compound & symmetry & theory & hole effective mass m$_{h}$* at 49° from the (100) normal [m_0] & hole effective mass m$_{h}$* at 39° from [100] [m_0] & m* of holes at 19° from the normal to (001) [m_0] \\
\hline
Lu4Zr3O12 & P1 & DFT (r2SCAN) & 8.0 & 8.5 & 18 \\